Simulation summary

[MACE-MPA-0 (machine-learned potential)] BiTiSr2O6 (space group P4/mmm): lowest q = 0 optical phonon frequency ν_opt (minus sign if imaginary) = -263.5 cm⁻¹
[AM05] MgGeN2 (magnesium germanium nitride) (space group R3m): lowest q = 0 optical phonon frequency ν_opt (minus sign if imaginary) = 147.1 cm⁻¹
[DFT-PBE] L12 GaFe3 (space group Pm-3m), uniaxial [001] strain of -2.4%: lowest q = 0 optical phonon frequency ν_opt (minus sign if imaginary) = 179.5 cm⁻¹
[PET-OMat-S (machine-learned potential)] wurtzite ZnTe (space group P63mc): lowest q = 0 optical phonon frequency ν_opt (minus sign if imaginary) = 37.84 cm⁻¹
[DFT-PBE] ordered AlAs0.5P0.5 (space group P3m1), biaxially strained by -1.5% in the (10-10) plane: lowest q = 0 optical phonon frequency ν_opt (minus sign if imaginary) = 82.36 cm⁻¹, ε∞ (isotropic average) = 8.771
[DFT-PBEsol] Cu2ZnSnSe4 (space group I-42m), at 8 GPa: lowest q = 0 optical phonon frequency ν_opt (minus sign if imaginary) = 33.05 cm⁻¹
[PET-OMAD-S (machine-learned potential)] MoTiN2 (space group R-3m): lowest q = 0 optical phonon frequency ν_opt (minus sign if imaginary) = -73.75 cm⁻¹
[PET-OMat-S (machine-learned potential)] SrIn2Ag (space group P4/mmm), +3% uniaxial strain along [100]: lowest q = 0 optical phonon frequency ν_opt (minus sign if imaginary) = 62.19 cm⁻¹